DFT results

Q: What does HSE06 hybrid DFT give for the (10-10) surface of Ca3Mg4 [P63/m] (8.1 Å film) (remark: doubtful: it includes the strain energy of another functional's geometry)?
A: The surface formation energy is 0.57 J/m².

Task: estimate the r2SCAN meta-GGA result for iridium sesquisulfide (010) [Pbcn] (12.0 Å thick).
Answer: surface formation energy 1.46 J/m²

Q: What does DFT-LDA give for the (001) surface of Mn4GeS8 [F-43m] (13.9 Å film) (remark: doubtful: it includes the strain energy of another functional's geometry)?
A: The surface formation energy is 0.44 J/m².

Task: estimate the HSE06 hybrid DFT result for CuSnSb2 (110) [I-42d] (4.3 Å thick) (remark: doubtful: it includes the strain energy of another functional's geometry).
Answer: surface formation energy 0.43 J/m²

Q: What does HSE06 hybrid DFT give for YNi4Ga2Al (10-10) [R-3m] (4.6 Å thick) (remark: doubtful: it includes the strain energy of another functional's geometry)?
A: The surface formation energy is 1.60 J/m².

Q: What does BEEF-vdW give for the (001) surface of Sc4AsSe4 [I4/m] (10.8 Å film) (remark: doubtful: it includes the strain energy of another functional's geometry)?
A: The surface formation energy is 0.39 J/m².

Task: estimate the DFT (PBEsol) result for InGa2Al2Sb5 (010) [Cm] (8.8 Å thick).
Answer: surface formation energy 0.54 J/m²

Q: What does PBEsol+D3 give for the (100) surface of MgCd2Hg2S5 [Imm2] (8.2 Å film) (remark: doubtful: it includes the strain energy of another functional's geometry)?
A: The surface formation energy is 0.59 J/m².

Q: What does r2SCAN meta-GGA give for the (100) surface of Ru2Ni3Al5 [Cmmm] (4.1 Å film)?
A: The surface formation energy is 2.23 J/m².

Task: estimate the HSE06 hybrid DFT result for the (10-10) surface of Ta4W2Mo3 [P-3m1] (3.9 Å film) (remark: doubtful: it includes the strain energy of another functional's geometry).
Answer: surface formation energy 3.38 J/m²

Q: What does DFT-LDA give for RhCu2In (100) [I-4m2] (7.8 Å thick) (remark: doubtful: it includes the strain energy of another functional's geometry)?
A: The surface formation energy is 1.99 J/m².

Q: What does r2SCAN meta-GGA give for CsNaPo (100) [P4/nmm] (5.4 Å thick)?
A: The surface formation energy is 0.23 J/m².

Task: estimate the HSE06 hybrid DFT result for AgInTiS3 (010) [Cmcm] (15.1 Å thick) (remark: doubtful: it includes the strain energy of another functional's geometry).
Answer: surface formation energy 0.35 J/m²

Q: What does vdW-DF2 give for TaPd5Zn4 (110) [P4/mmm] (8.0 Å thick) (remark: doubtful: it includes the strain energy of another functional's geometry)?
A: The surface formation energy is 0.98 J/m².

Q: What does DFT (PBEsol) give for the (100) surface of Hf2PdCu2 [P4/mbm] (6.8 Å film)?
A: The surface formation energy is 2.06 J/m².

Task: estimate the r2SCAN meta-GGA result for YZr2Zn (110) [P4mm] (7.0 Å thick).
Answer: surface formation energy 1.30 J/m²